Within r2SCAN+rVV10, SiH2Br2 (Fdd2) is found to have a density of 2.76 g/cm³, an energy above competing phases of 3 meV/atom and a cohesive energy of 2.95 eV/atom.
Li2Mn3Te4 (I-42m, No. 121) was studied in HSE06, where its density equals 4.24 g/cm³.
Within r2SCAN, YbHfO3 (Pnma, No. 62) is found to have a density of 10.45 g/cm³, an energy above competing phases of -32 meV/atom and a cohesive energy of 7.00 eV/atom.
Li3PtBi (R3m, No. 160) was studied in r2SCAN, where its density equals 8.22 g/cm³, its energy above competing phases equals 82 meV/atom, its cohesive energy equals 3.06 eV/atom and its states at Fermi level equals 0.25 per eV per atom.
In experiments on Fe2O3 (haematite (α), R-3c), the density is 5.3 g/cm³. Within r2SCAN+U, Fe2O3 (Pmn2_1, No. 31) is found to have a density of 4.98 g/cm³ and an energy above competing phases of 112 meV/atom.
Within r2SCAN, Zr4Ir2N (Fd-3m, No. 227) is found to have a density of 10.58 g/cm³, an energy above competing phases of -15 meV/atom, a cohesive energy of 7.17 eV/atom and a states at Fermi level of 0.74 per eV per atom.
Experimentally, SiP2O7 (AIII, monoclinic, P21/c) has a density of 3.046 g/cm³ (single crystal, X-ray density, X-ray diffraction). SiP2O7 (R-3) was studied in r2SCAN, where its density equals 2.89 g/cm³, its energy above competing phases equals 7 meV/atom and its cohesive energy equals 5.63 eV/atom.
SrV2O6 (C2/m, No. 12) was studied in r2SCAN+rVV10, where its density equals 4.45 g/cm³, its energy above competing phases equals 70 meV/atom and its cohesive energy equals 6.01 eV/atom.
Measurements on Mn(OH)2 (P-3m1) find a density of 3.258 g/cm³ (pyrochroite, 291 K, specific gravity). Within PBE, pyrochroite (Mn(OH)2) is found to have a density of 3.15 g/cm³, an energy above competing phases of 97 meV/atom and a cohesive energy of 4.03 eV/atom.
MnIn3P4 (I-42m, No. 121) was studied in r2SCAN, where its density equals 4.45 g/cm³, its energy above competing phases equals 119 meV/atom, its cohesive energy equals 3.30 eV/atom and its states at Fermi level equals 0.32 per eV per atom.
When TiFe (Pm-3m) is measured, the density is 6.5 g/cm³ (CsCl type). Within r2SCAN, TiFe (Pm-3m, No. 221) is found to have a density of 6.79 g/cm³, an energy above competing phases of -63 meV/atom, a cohesive energy of 4.90 eV/atom and a states at Fermi level of 0.19 per eV per atom.
Na2PdH4 (I4/mmm, No. 139) was studied in r2SCAN, where its density equals 2.87 g/cm³ and its cohesive energy equals 2.54 eV/atom.
Within r2SCAN+rVV10, C3N3Cl3 (C2/c, No. 15) is found to have a density of 2.02 g/cm³, an energy above competing phases of 105 meV/atom and a cohesive energy of 4.65 eV/atom.
Within rev-vdW-DF2, S3O4Cl4 (P1) is found to have a density of 1.87 g/cm³.
Within r2SCAN+rVV10, Cs2VTe3 (C2/m, No. 12) is found to have a density of 4.43 g/cm³, an energy above competing phases of 30 meV/atom and a cohesive energy of 3.26 eV/atom.
SrSb (P6_3/mmc, No. 194) was studied in r2SCAN, where its density equals 4.64 g/cm³, its energy above competing phases equals -17 meV/atom and its cohesive energy equals 3.34 eV/atom.